First-principles data

low-density non-crystalline InGaZnO4 (mass density 4.75 g/cm³), O atom (neighbours Ga at 1.85 Å (which has 4 O), In at 2.09 Å (4 O), In at 2.39 Å (6 O); 3.19 Å from the defect) at an O vacancy (charge +1; the missing O was bonded to 3 In; nearest metals In at 2.0 Å, In at 2.3 Å, In at 2.4 Å, Ga at 3.3 Å and Ga at 3.7 Å) | DFT-r2SCAN (remark: a learned potential made the glass; this form is never the stable one in HSE06) | s-like net spin within the atom's PAW radius 0.005 electrons | p-orbital spin population in the atom's PAW sphere 0.087 electrons